Simulation summary

* one titanium atom on an unsupported InSe monolayer with one selenium vacancy on the upper side: HSE06+rVV10 on r2SCAN+rVV10 geometries (remark: not checked against measurements; from below, a trap on the path costs more to leave; leaving the opening costs more) permeation barrier through the sheet from the upper side, relative to the adsorption site where the atom lands 0.64 eV, crossing barrier from the lower face to the upper face, with the landed adatom as initial state 0.30 eV